{"compound": "Al1 Ca1 Ga1 Zn2", "space_group": "No. 22", "method": "GGA-PBEsol", "mean atomic volume [Å³/atom]": 18}